First-principles data

Formula	Symmetry	System	lab value	Functional	Remark	Result
orthorhombic HfZr₂TaSi₄	Pmm2	-	-	PET-OMat-S (machine-learned potential)	without LO-TO splitting	top optical phonon 372 cm⁻¹
tetragonal Au₂ZnSnSe₄	I-42m	-	-	hybrid DFT (HSE06)	-	calculated band gap 0.0 eV
wurtzite CdS	-	-	shear modulus = 15 GPa (hexagonal, polycrystal, 293 K), Young's modulus = 42 GPa (hexagonal, 293 K, polycrystal average from single-crystal data), C11 = 84.3 GPa (wurtzite), C12 = 54.6 GPa (hexagonal, single crystal, 298 K), C13 = 47.3 GPa (greenockite, single crystal, 298 K), C33 = 93.8 GPa (wurtzite, 300 K)	MACE-MPA-0 (machine-learned potential)	-	shear modulus (Hill average) 14.73 GPa; Young's modulus (Hill average) 40.31 GPa; elastic constant C11 70.68 GPa; elastic constant C12 44.97 GPa; elastic constant C13 35.34 GPa; elastic constant C33 87.75 GPa
wurtzite SiGe	P6₃mc	-	-	r2SCAN+rVV10	-	energy relative to the Pmm2 structure 16.19 meV/atom
monoclinic Sr₂ZrSnO₆	C2/m	-	-	rigid-ion Morse (force field)	-	bulk modulus 156 GPa
monoclinic Ge₂Sb₂Te₅	Cm	under biaxial strain of +2% in the (001) plane, other dimensions fixed	-	DFT (PBE)	-	mean distance to the nearest neighbour 2.847 Å; shortest distance from Sb to its first shell of neighbours 2.881 Å; longest distance from Sb to its first shell of neighbours 3.380 Å
trigonal Hf₄Nb	P-3m1	at p = 1 GPa	-	DFT (LDA)	-	lattice constant a 3.128 Å; lattice constant c 23.76 Å; density 13.31 g/cm³; mean distance to the nearest neighbour 2.943 Å; shortest distance from Nb to its first shell of neighbours 2.674 Å; longest distance from Nb to its first shell of neighbours 3.128 Å
tetragonal MnFePtNi	P4mm	-	-	DFT (PBE)	not the ground state	energy of formation -0.1 eV per atom
ScAlN2	P3m1	-	-	AM05	-	volume 12 Å³ per atom
rhombohedral Li₇NbO₆	R3	-	-	DFT (PBEsol)	-	mean electron mass 2.46 electron masses
tetragonal CoNiSi₄	P4/mmm	-	-	DFT (PBEsol)	without LO-TO splitting	top optical phonon 432 cm⁻¹
tetragonal InBAs₂	P-4m2	-	-	revPBE	doubtful	density of states within about 0.2 eV of the Fermi level 0.045 states/eV per atom